Simulation summary

Within r2SCAN+rVV10, the reaction Ga(CH3)2* → GaCH3* + CH3* (decomposition of an adsorbed fragment; the group's CH3 moves to a surface In atom that is bonded to its site, and its Ga atom bonds to a surface As atom that is two bonds from its site) at two bonded surface atoms (In-CH3 and As-Ga(CH3)2) on InAs (110) surface, otherwise clean (1.57 nm² supercell) (remark: this method missed its lab check on barriers) is found to have a barrier height of 1.00 eV and an energy barrier of the reverse step of 0.42 eV.
Cᵢ migration in orthorhombic ZrSi₂ (zirconium disilicide) (Cmcm) (slowest direction, parallel to [010]) was studied in RPBE + harmonic transition-state theory on rescaled r2SCAN geometries and vibrations (remark: not checked against measurements; the barrier within one plane is at rougher settings; the barrier for three-dimensional diffusion is at rougher settings; one hop wasn't confirmed by a DFT saddle, so a barrier may be higher; most of the impurity would be trapped at vacancies, so a measured diffusivity would be lower), where its log₁₀ D (D in m²/s) at 100 °C equals -25.6, its log₁₀ D (D in m²/s) at 400 °C equals -16.8, its log₁₀ D (D in m²/s) at 800 °C equals -12.7, its apparent activation energy of the diffusion coefficient at 400 °C equals 1.47 eV and its log10 D0 (D0 in m²/s, T = 400 °C) equals -5.7.
An O atom (bonded to 1 In and 2 Ga; 2.48 Å from the defect) at an O vacancy with two H 3.5 and 4.1 Å away (charge 0; as two H on metals; the missing O was bonded to 1 In and 2 Ga; the metals nearest to the vacant site are Ga at 2.0 Å, In at 2.0 Å, Ga at 2.3 Å, In at 3.0 Å and In at 3.5 Å) in amorphous InGaO_x (In/Ga = 1/2) was studied in r2SCAN (remark: such values missed their lab check; a learned potential made the glass), where its oxygen-17 quadrupolar coupling C_Q equals 5.17 MHz and its asymmetry ηQ of the quadrupole coupling tensor equals 0.57.
Within ωB97M-V/SMD//B3LYP-D4, the oxidation of Si(SiH₃)₂F-SiH₃ (a cluster analogue of silicon) at its Si-Si linkage by H₂O₂ plus HF in aqueous media (+3 explicit H2O, [preassociated etchant] = 1 M, stepwise oxidation) (remark: this method missed its lab check) is found to have a largest free energy barrier at 25 °C measured from the reactants or any preceding minimum of 87.8 kJ mol⁻¹ and a log10 of the per-bond transition state theory rate in s⁻¹ at 25 °C with 1 M preformed etchant complex of -2.6.
B₂H₆ on bare beta-Si₃N₄(0001) (coverage 0.67 per nm², reacted: split into B2H5 (on N and Si) and H (on Si), 2 B-H bonds opened) was studied in HSE06-D3//r2SCAN+rVV10 (remark: not checked against measurements; the surface is metastable, as it has a lower form; other products may be lower), where its reaction energy for chemisorption from the gas, with reaction at the surface (negative = exothermic) equals -4.31 eV.
The point defect As_{In} in InP (indium(III) phosphide) (charge +1, spin 1/2, about Td symmetry, nucleus: In with 4 P at 2.55 to 2.61 Å, 2.61 Å from the atom with the most spin, mean of 12 alike) was studied in r2SCAN on HSE06 geometries, where its net spin within the atom's Voronoi cell equals 0.004 electrons.
Within LDA on r2SCAN+rVV10 geometries, a T-phase (P42/nmc) HfO₂ (101) film with 6 layers of metal ions and vacuum on both sides (indexed to 3.6 Å × 3.6 Å × 5.2 Å, 2 H₂O adsorbed on either face, 2 Y for Hf with 1 O vacancy per 45 Å² of cell area, dopants mid-slab) (remark: not checked against measurements; the doped film is only metastable) is found to have a solution energy with chemical potentials set by bixbyite-type Y₂O₃ and m-HfO₂ of -0.480 eV per Y.
An O atom (bonded to 4 Zn; 2.59 Å from the defect) at an O vacancy with one H 2.3 Å away (charge -1; as H on metal; the missing O was bonded to 1 Ga and 3 Zn; the metals nearest to the vacant site are Zn at 1.3 Å, Ga at 1.5 Å, Zn at 2.0 Å, Zn at 2.4 Å and Zn at 3.5 Å) in amorphous GaZnO_x (Ga/Zn = 1/5) was studied in r2SCAN (remark: not checked against measurements; a learned potential made the glass; metals trap two of the electrons, and in HSE06 such forms are almost never as stable as charge +1; without the cell's charged background, about 0.2 eV higher per unit of positive charge; with the core hole its sign may differ), where its O 1s XPS binding energy shift (initial-state approximation) referenced to the mean of all O sites in the defect-free film equals -0.16 eV and its initial-state chemical shift of the O 1s XPS binding energy from the same atom's defect-free value equals 0.20 eV.